crystal & space group & functional & remark & maximum zone-center phonon frequency (no LO-TO splitting) [cm^-1] \\
\hline
Ta3TiC2Sn2 & P3m1 & PET-OMat-S (machine-learned potential) & without LO-TO splitting & 643 \\
CoNi2Te2 & #72 & MACE-MPA-0 (machine-learned potential) & without LO-TO splitting & 286 \\
Al4PAs3 & P3m1 & PET-OMat-S (machine-learned potential) & without LO-TO splitting & 423 \\
CdMgTe5Zn3 & #8 & DFT-PBEsol & without LO-TO splitting & 267 \\
MoNi2Ru2 & #107 & SevenNet-0 (machine-learned potential) & without LO-TO splitting & 271 \\
NOZr3 & #148 & DFT-PBEsol & without LO-TO splitting & 523 \\
GaRh3 & #221 & PET-OMat-S (machine-learned potential) & without LO-TO splitting & 218 \\
Ir2La2P3Pt2 & #119 & DFT-PBEsol & without LO-TO splitting & 448 \\